{"formula": "Ta2MnFe(110) slab", "sg": "P4/mmm, tetragonal", "case": "film 4.3 angstroms in thickness", "xc": "DFT (PBEsol)", "surface energy σ [J m⁻²]": 2.72}
{"formula": "CoPt2", "sg": "I41/amd", "case": "(110) surface, 5.4 Å film", "xc": "PET-OMat-S (machine-learned potential)", "surface energy σ [J m⁻²]": 2.04}
{"formula": "PdSnSe2(11-20) slab", "sg": "R-3m, rhombohedral", "case": "film 7.9 angstroms in thickness", "xc": "SCAN+rVV10", "remark": "doubtful: it includes the strain energy of another functional's geometry", "surface energy σ [J m⁻²]": 0.58}
{"formula": "LaAuZn2Si(100) slab", "sg": "Imm2, orthorhombic", "case": "film 12.7 angstroms in thickness", "xc": "DFT (PBEsol)", "surface energy σ [J m⁻²]": 1.33}
{"formula": "La5RuSn2(010) slab", "sg": "Pbam, orthorhombic", "case": "film 18.7 angstroms in thickness", "xc": "vdW-DF3-opt2", "remark": "doubtful: it includes the strain energy of another functional's geometry", "surface energy σ [J m⁻²]": 0.96}
{"formula": "Sr3Ga4(010) slab", "sg": "Immm, orthorhombic", "case": "film 11.8 angstroms in thickness", "xc": "GAM", "remark": "doubtful: it includes the strain energy of another functional's geometry", "surface energy σ [J m⁻²]": 0.67}
{"formula": "Rh3Al4(0001) slab", "sg": "R-3m, rhombohedral", "case": "film 13.4 angstroms in thickness", "xc": "DFT (PBEsol)", "surface energy σ [J m⁻²]": 1.63}
{"formula": "FrGaSSe(100) slab", "sg": "P-1, triclinic", "case": "film 5.5 angstroms in thickness", "xc": "HSE06 hybrid DFT", "surface energy σ [J m⁻²]": 0.29}
{"formula": "Y2Ge3(001) slab", "sg": "Immm, orthorhombic", "case": "film 12.5 angstroms in thickness", "xc": "DFT-LDA", "remark": "doubtful: it includes the strain energy of another functional's geometry", "surface energy σ [J m⁻²]": 1.89}
{"formula": "MgHfIr2", "sg": "Fm-3m", "case": "(110) surface, 6.7 Å film", "xc": "DFT (PBEsol)", "surface energy σ [J m⁻²]": 2.24}
{"formula": "Co2AgCu(11-20) slab", "sg": "R3m, rhombohedral", "case": "film 7.8 angstroms in thickness", "xc": "EAM (force field)", "surface energy σ [J m⁻²]": 1.50}
{"formula": "ordered In0.5Al0.5P0.5As0.5(100) slab", "sg": "Pmn21, orthorhombic", "case": "film 8.2 angstroms in thickness", "xc": "r2SCAN meta-GGA", "surface energy σ [J m⁻²]": 0.77}